Computed values

At the a collision-limit estimate on r²SCAN-D4//PBE0-D3(BJ) with Lindemann falloff level, the gas-phase reaction CH3CH(CH3)CH2CH(CH3)CH3 → CH3CH(CH2)CH3 + CH3CHCH3 (remark: not checked against measurements) shows a log10 of an upper bound on the rate constant in s⁻¹ (300 °C, in 100 Pa of N2) of -7.7.
At the RPBE on rescaled r²SCAN geometries level, a free-standing 3.11 nm thick (111) film of NiSi2 [Fm-3m] (30 atomic layers, both faces Si-terminated and cut 0.78 Å above the next Ni layer) (remark: not checked against measurements) shows an excess energy over the bulk crystal (0 K) of 0.048 eV/atom and an excess energy per nominal surface area (0 K) of 0.89 J/m².